Computed values

Within DFT (r2SCAN), BaMg3GeN4 in Cm is found to have an ω_max of 770 cm⁻¹, a highest Γ-point LO phonon wavenumber of 770 cm⁻¹, an average phonon wavenumber of 360 cm⁻¹, a first-moment Debye temperature of 691 K, a width of the largest phonon bandgap of 0 cm⁻¹ and an E_ZPE of 67.0 meV/atom.
Within r2SCAN+rVV10, Sb4Te3 in R-3m (at 300 K) is found to have a median heat-carrier MFP of 10 nm, a thermal-conductivity-weighted median phonon group velocity of 1.2 km s⁻¹ and a median relaxation time τ of the heat carriers of 7.8 ps.